Computed values

the iron cobalt germanide Fe3Co4Ge in P4/mmm (under an applied pressure of 2 GPa) was studied in HSE06 (remark: without LO-TO splitting), where its highest optical phonon frequency at Γ equals 302 1/cm.